Simulation summary

With MS1, we obtain for a neutral Sb monovacancy (VSb) in Pd$_3$Sb$_2$S$_2$ (No. 199) (relative to the pure elements, supercell of 28 atoms) a formation enthalpy of 0.77 eV. Calculations on a neutral N interstitial in Pt2Pd5Al (Pbam) (32-atom cell, from the pure elements) with PET-OMat-S (machine-learned potential) yield a formation enthalpy of 1.72 eV. Calculations on a neutral Sn-on-Si antisite (site 4 of 5) in SnSi5C3Ge3 (Pmm2) (48-atom cell, from the pure elements) with SG4 (remark: doubtful: it includes the strain energy of another functional's geometry) yield a formation enthalpy of 0.46 eV. Calculations on a neutral Co antisite on the Zn site (CoZn) in ZnCoSc (No. 157) (relative to the pure elements, supercell of 27 atoms) with SevenNet-0 (machine-learned potential) (remark: doubtful: it relaxed to a cell whose proportions differ from the given one's by over 8%) yield a formation enthalpy of 0.31 eV. With AM05, we obtain for a neutral C monovacancy (VC) in Sn$_2$Ge$_3$C (No. 8) (relative to the pure elements, supercell of 30 atoms) (remark: doubtful: it includes the strain energy of another functional's geometry) a formation enthalpy of -1.92 eV. With PET-OMat-S (machine-learned potential), we obtain for a neutral Au monovacancy (VAu) (5-fold site) in In$_3$Au$_8$La$_3$ (No. 2) (relative to the pure elements, supercell of 28 atoms) a formation enthalpy of 0.76 eV. Calculations on a neutral O monovacancy (VO) (site 1 of 4) in AlTi$_2$LaO$_6$ (No. 26) (relative to the pure elements, supercell of 40 atoms) with HSE (remark: doubtful: it includes the strain energy of another functional's geometry) yield a formation enthalpy of 5.16 eV. Calculations on a neutral Se monovacancy (VSe) (next to 1 Sn and 2 Ta) in Sn$_2$TaS$_4$Se$_2$ (No. 1) (relative to the pure elements, supercell of 36 atoms) with r²SCAN (remark: doubtful: it includes the strain energy of another functional's geometry) yield a formation enthalpy of 1.65 eV. With GGA-PBEsol, we obtain for a neutral scandium-on-magnesium antisite defect (next to 2 La, 10 Mg and 2 Sc) in ScLaMg₆ (P4/mmm) (32-atom host supercell, chemical potentials taken from the elemental phases) a formation enthalpy of 0.54 eV. With HSE, we obtain for a neutral Sn interstitial in Cd6SnO8 (Fm-3m) (30-atom cell, from the pure elements) (remark: doubtful: it includes the strain energy of another functional's geometry) a formation enthalpy of 2.58 eV. Calculations on a neutral Ba monovacancy (VBa) in Pt$_8$Ba$_2$As (No. 8) (relative to the pure elements, supercell of 33 atoms) with HSE (remark: doubtful: it includes the strain energy of another functional's geometry) yield a formation enthalpy of 5.01 eV. With r2SCAN+D3(BJ), we obtain for a neutral Se monovacancy (VSe) (site 2 of 6) in Zr$_3$HfSe$_6$Te$_2$ (No. 156) (relative to the pure elements, supercell of 36 atoms) a formation enthalpy of 4.22 eV.